Simulation summary

Formula, Space group, Case, Method, pFET on-current Ion [μA/μm]
InS, Pnnm, "carriers: holes, level: amset-hse06, length: 16, thickness: 5, oxide: 1, gates: 2, supply: 0.7, off: -8", "DEVSIM, from AMSET on HSE06's bands", 687